DFT results

When a stack of monoclinic HfO2(010) between TiN(001) electrodes is calculated with DFT-r2SCAN (remark: one small model of the interface), the excess Bader electrons on the electrode per unit interface area is -1.00 per nm².